Computed values

With BEEF-vdW, we obtain for sodium scandium diphosphate (space group C2) a theoretical band gap of 4.8 eV.